DFT results

HSE06+D3 predicts that Hf2S3Se3Ti (space group R3, #146) has an onset of the high-absorption region (α ≥ 10/μm) of 1.994 eV, a reflectance at 589 nm of 37.05 %, a RI at 589 nm of 3.974, a 589 nm extinction coefficient of 0.713, a RI at 193 nm of 2.125 and a 193 nm extinction coefficient of 1.560.

GGA-PBEsol predicts that Mg2Ga4SnGeN8 (space group Amm2) has an onset of the high-absorption region (α ≥ 10/μm) of 2.979 eV, a reflectance at 589 nm of 20.41 %, a RI at 589 nm of 2.622, a 589 nm extinction coefficient of 0.245, a RI at 193 nm of 2.452 and a 193 nm extinction coefficient of 1.382.

r²SCAN predicts that CuAg3TiTe4 (space group I222) has an onset of the high-absorption region (α ≥ 10/μm) of 1.611 eV, a reflectance at 589 nm of 41.07 %, a RI at 589 nm of 3.518, a 589 nm extinction coefficient of 1.863, a RI at 193 nm of 1.832 and a 193 nm extinction coefficient of 1.894.

GW (G0W0 from HSE06) gives Bi2GeO5 (space group Cmc21, #36) an onset of the high-absorption region (α ≥ 10/μm) of 5.427 eV, a reflectance at 589 nm of 13.25 %, a RI at 589 nm of 2.144, a 589 nm extinction coefficient of 0.000, a RI at 193 nm of 2.988 and a 193 nm extinction coefficient of 1.096.

r²SCAN gives Be8OSe7 (space group P3m1, #156) an onset of the high-absorption region (α ≥ 10/μm) of 4.798 eV, a reflectance at 589 nm of 18.41 %, a RI at 589 nm of 2.503, a 589 nm extinction coefficient of 0.000, a RI at 193 nm of 3.655 and a 193 nm extinction coefficient of 1.996.

rMGGAC gives As5Ga3In3P (space group R3, #146) an onset of the high-absorption region (α ≥ 10/μm) of 2.882 eV, a reflectance at 589 nm of 27.95 %, a RI at 589 nm of 3.242, a 589 nm extinction coefficient of 0.074, a RI at 193 nm of 1.588 and a 193 nm extinction coefficient of 2.777.

GGA-PBEsol gives As6BGa5 (space group Pm, #6) an onset of the high-absorption region (α ≥ 10/μm) of 1.825 eV, a reflectance at 589 nm of 41.76 %, a RI at 589 nm of 4.440, a 589 nm extinction coefficient of 0.950, a RI at 193 nm of 1.168 and a 193 nm extinction coefficient of 2.664.

LDA gives C2N4Si (space group Pn-3m, #224) an onset of the high-absorption region (α ≥ 10/μm) of 4.366 eV, a reflectance at 589 nm of 8.091 %, a RI at 589 nm of 1.795, a 589 nm extinction coefficient of 0.000, a RI at 193 nm of 1.174 and a 193 nm extinction coefficient of 1.157.

PBE0 predicts that Ca3OSi (space group Pm-3m, #221) has an onset of the high-absorption region (α ≥ 10/μm) of 1.233 eV, a reflectance at 589 nm of 30.38 %, a RI at 589 nm of 3.069, a 589 nm extinction coefficient of 1.037, a RI at 193 nm of 1.305 and a 193 nm extinction coefficient of 1.897.

r²SCAN predicts that MgO4S (space group I-4, #82) has an onset of the high-absorption region (α ≥ 10/μm) of 8.575 eV, a reflectance at 589 nm of 3.124 %, a RI at 589 nm of 1.429, a 589 nm extinction coefficient of 0.000, a RI at 193 nm of 1.543 and a 193 nm extinction coefficient of 0.000. In experiments on MgO4S (phase not stated), the refractive index is 1.58 (powder, filler pigment).

r2SCAN+D3(BJ) predicts that MoS4Se4W3 (space group Pm, #6) has an onset of the high-absorption region (α ≥ 10/μm) of 1.953 eV, a reflectance at 589 nm of 38.50 %, a RI at 589 nm of 4.195, a 589 nm extinction coefficient of 0.545, a RI at 193 nm of 1.909 and a 193 nm extinction coefficient of 2.424.

r²SCAN predicts that Mg2AsP7 (space group P1) has an onset of the high-absorption region (α ≥ 10/μm) of 2.389 eV, a reflectance at 589 nm of 32.20 %, a RI at 589 nm of 3.596, a 589 nm extinction coefficient of 0.307, a RI at 193 nm of 2.110 and a 193 nm extinction coefficient of 2.674.

vdW-DF2 gives H2S3SeV2 (space group Pm, #6) an onset of the high-absorption region (α ≥ 10/μm) of 1.747 eV, a reflectance at 589 nm of 53.80 %, a RI at 589 nm of 5.433, a 589 nm extinction coefficient of 2.377, a RI at 193 nm of 0.791 and a 193 nm extinction coefficient of 1.414.

CAM-B3LYP gives CsHg2Se2Te2Tl (space group C2, #5) an onset of the high-absorption region (α ≥ 10/μm) of 4.693 eV, a reflectance at 589 nm of 14.69 %, a RI at 589 nm of 2.243, a 589 nm extinction coefficient of 0.000, a RI at 193 nm of 2.366 and a 193 nm extinction coefficient of 1.336.

GGA-PBEsol predicts that ordered ZnAs1.75P0.25 (space group P1, #1) has an onset of the high-absorption region (α ≥ 10/μm) of 1.618 eV, a reflectance at 589 nm of 42.94 %, a RI at 589 nm of 4.407, a 589 nm extinction coefficient of 1.288, a RI at 193 nm of 1.345 and a 193 nm extinction coefficient of 2.570.

optB86b-vdW gives β-MoSi2 (space group P6222) an onset of the high-absorption region (α ≥ 10/μm) of 1.178 eV, a reflectance at 589 nm of 53.91 %, a RI at 589 nm of 4.885, a 589 nm extinction coefficient of 2.787, a RI at 193 nm of 2.127 and a 193 nm extinction coefficient of 3.683. Measurements on MoSi2 (C11b, I4/mmm) find a refractive index of 4.744 (single crystal, at 619.9 nm, in the basal plane, ellipsometry).